Calculations on anatase-type TiO2 (stress-free, space group I41/amd, the ideal anatase cell's axes a ≤ b, single domain at 0 K and fixed strain) with DFT-LDA (remark: the same calculation in r2SCAN+rVV10 missed its lab check) yield a static permittivity along a of 53.2, a static permittivity along b of 53.2 and a static permittivity along c of 27.4.

Calculations on Ar at a vacancy trap site in Cu in Fm-3m (Ar coordination: 12 Cu, includes vacancy creation, reference state: gaseous Ar) with r2SCAN meta-GGA (remark: not checked against measurements) yield a solution energy (without zero-point energy) of 6.02 eV and a solution energy (with zero-point energy) of 6.05 eV.

With LDA on r²SCAN+rVV10 geometries, we obtain for a substrate-free film of 3 cation layers cut parallel to (0001) from a wurtzite-type GaN crystal (P63mc) (bare, faces named by its polarization as cut) (remark: not checked against measurements; the film left that phase as it relaxed, and what it became depends on the search) an excess energy per surface area (mean of both faces, relative to the crystal) of 1.872 J/m², an energy relative to the bulk wurtzite (P63mc) phase of 684.0 meV per cation and a vacuum level at the polarization's positive face minus that at its negative face of 0.00 eV.

With PBE0-D3(BJ)//ωB97X-D3(BJ), we obtain for gaseous Zr(OiPr)⁻ (triplet, anion of: isopropoxozirconium) (remark: the singlet is spin-contaminated, so the true gap is probably about twice this) an electronic energy of the singlet relative to the triplet of 0.26 eV.